| formula | system | method | remark | result |
|---|---|---|---|---|
| α-cristobalite SiO2(101) surface with 4.9 single silanol groups per nm² | surface O atom (bonded to H and Si, and to Ga of the adsorbate; donating an H bond to O; level with the adsorbate-free surface's top heavy atom) beside intact adsorbed GaF3, adsorbate coverage of 0.61 per nm² | PBEsol ΔSCF on r2SCAN+rVV10 geometries | its lab check passed, but had no case like this | O 1s XPS peak position on a binding-energy scale zeroed at the adsorbate-free surface's vacuum level and calibrated with one measured line 540.08 eV; O 1s binding energy shift relative to the substrate peak 2.14 eV |
| amorphous Al2O3 with 7.2 OH per nm² | O atom (bonded to H and C; donating an H bond to O) of intact adsorbed acetic acid, coverage 0.90 per nm² | r2SCAN ΔSCF on r2SCAN+rVV10 geometries | one small patch, and a learned potential made the glass; the surface is metastable, as it has a lower form | O 1s XPS peak position on a binding-energy scale zeroed at the adsorbate-free surface's vacuum level and calibrated with one measured line 539.12 eV; O 1s binding energy shift relative to the substrate peak 3.09 eV; initial-state component of the O 1s binding energy shift with respect to the substrate line 2.34 eV; final-state component of the O 1s CLS (referenced to the substrate line) 0.75 eV |
| fluorinated m-HfO2(-111) at a coverage of 18.3 F atoms nm⁻² | O atom (bonded to H and C; donating an H bond to F) of intact adsorbed acetic acid, adsorbate coverage of 0.76 per nm² | HSE06 ΔSCF on r2SCAN+rVV10 geometries | its lab check passed, but had no case like this; the surface is metastable, as it has a lower form; a bond of the surface opens | O 1s XPS peak position on a binding-energy scale zeroed at the adsorbate-free surface's vacuum level and calibrated with one measured line 540.72 eV; O 1s binding energy shift relative to the substrate peak 2.77 eV |